Crystal  Space group  System  Theory  Lattice constant a [Å]  Lattice constant c [Å]  Mean distance from the doped site to its 8 nearest neighbours [Å]  Change in volume per atom [%]
NbW$_7$  P4/mmm  Hf$_{Nb}$ defect, 1/4 substitution  DFT-r2SCAN  4.505  6.375  2.792  0.355